C7H9BrCuN (100) (space group C2/c, monoclinic), top layer Cu, then H, from the bulk band edges by DFT-HSE06 -> EA 2.50 eV